harmonic transition-state theory on RPBE//rev-vdW-DF2 run on elementary step CH3CH2OH* + O* → CH3CH2O* + OH* on W(110) (remark: a lower minimum lies just before the saddle) finished: log10(kf/s⁻¹) at 200 °C, per site at unit coverages = 8.3, log10(kf/s⁻¹) at 300 °C, per site at unit coverages = 9.0, log10(kf/s⁻¹) at 400 °C, per site at unit coverages = 9.5
r²SCAN run on Co at the Σ5 (210)/[001] symmetric tilt GB in body-centred cubic Nb, most stable site, one solute atom per 0.98 nm² (remark: the two sides sheared, so it depends on the coverage) finished: shortest Co-Nb distance from the solute = 2.48 angstrom, net Bader charge of the Co solute = -1.32 e, m_Hirshfeld of the Co solute = 0.00 μ_B, Voronoi volume of the Co solute = 14.0 Å3
HSE06 on r²SCAN geometries run on InP (F-43m) with Mg on 3.12% of the In sites (6.1×10²⁰ cm⁻³), periodic array of neutral dopants, at the undoped r2SCAN+rVV10 lattice, no spin-orbit coupling (remark: not checked against measurements) finished: VBM position above EF in the charged, jellium-compensated undoped cell with the same hole count = 0.185 eV
r²SCAN run on In-Ga-Zn oxide (amorphous, 2:1:3 metal atomic ratio), O atom (neighbours In at 2.13 Å (which has 5 O), In at 2.16 Å (6 O), In at 2.20 Å (4 O), In at 2.32 Å (5 O); 3.13 Å from the defect) at an O vacancy (charge +1; the missing O was bonded to 3 In and 1 Zn; nearest metals Zn at 1.9 Å, In at 2.1 Å, In at 2.6 Å, In at 2.6 Å and In at 3.2 Å) (remark: not checked against measurements; a learned potential made the glass; it may ionize in a larger cell; this form is never the stable one in HSE06) finished: ¹⁷O isotropic hyperfine coupling constant = -59.2 MHz, ¹⁷O hyperfine tensor eigenvalue closest to zero = -49.6 MHz, intermediate-magnitude ¹⁷O A-tensor principal component = -49.7 MHz, principal value of A(¹⁷O) with the largest magnitude = -78.3 MHz
GGA-PBEsol run on wurtzite Al0.75Sc0.25N alloyed with Y at 8.33% of the cation sites, (0001) film at +1% biaxial strain, one quasi-random Al32Sc12Y4N48 cell (remark: the same calculation in r2SCAN+rVV10 missed its lab check) finished: ε∞ perpendicular to c = 5.50, high-frequency relative permittivity ε∞ along c = 5.78
CCSD(T)//ωB97X-D3(BJ) run on gaseous CF3COMe, name: 1,1,1-trifluoroacetone (remark: not checked against measurements) finished: anion vertical detachment energy = 0.80 eV
CCSD(T)//ωB97X-D3(BJ) run on gas-phase dissociation Al(OiPr)2 → Al(OiPr) + OiPr (remark: not checked against measurements) finished: bond dissociation energy at 0 K = 2.84 eV
transition-state theory on CCSD(T)//PBE0-D3(BJ) run on the gas-phase reaction Hf(NMe2)3(NEt2) → Hf(NHEt)(NMe2)3 + C2H4 (remark: not checked against measurements) finished: log10(k∞/s⁻¹) at 200 °C = -17.4, log10(k∞/s⁻¹) at 300 °C = -12.0, log10(k∞/s⁻¹) at 400 °C = -8.2
r²SCAN with HSE06 band edges run on bixbyite yttrium oxide, substitutional C on the Y site (C_Y), on the 24d site with 6 O neighbours at a mean 2.28 Å (remark: the carriers may be the host's own; a charge may not be stable; this method missed its lab check) finished: lowest value of q among the stable charge states = -3 e
r²SCAN+rVV10 run on Hf0.5Zr0.5O2 (polar orthorhombic, Pca2_1) co-doped with La on 6.25% and Y on 6.25% of cation sites, with charge-compensating vacancies on 3.12% of the O sublattice, stress-free, one quasi-random Hf14Zr14La2Y2O62 cell (remark: not checked against measurements) finished: a-axis length = 5.273 angstrom, lattice constant b = 5.097 angstrom, cell parameter c = 5.149 angstrom
r²SCAN+rVV10 run on monoclinic P21/c Hf0.5Zr0.5O2 doped with 6.25% Ti on the cation sites, clamped to the polar phase's (111) plane at +1% biaxial strain, in its own lowest orientation, one quasi-random Hf15Zr15Ti2O64 cell (remark: not checked against measurements) finished: energy relative to the polar orthorhombic Pca2_1 film = 19.4 meV per formula unit
DD-RSH-CAM run on 4H-SiC [P63mc], interstitial As (remark: a lower state may be missing; the guest may have taken a host atom's site; this method missed its lab check) finished: charge-state transition level (2+/1+) referenced to the VBM = 1.53 eV, charge-state transition level (2+/1+) under the CBM = 1.81 eV, charge-state transition level (1+/0) referenced to the VBM = 1.97 eV, charge-state transition level (1+/0) under the CBM = 1.37 eV, charge-state transition level (0/1-) referenced to the VBM = 2.86 eV, charge-state transition level (0/1-) under the CBM = 0.48 eV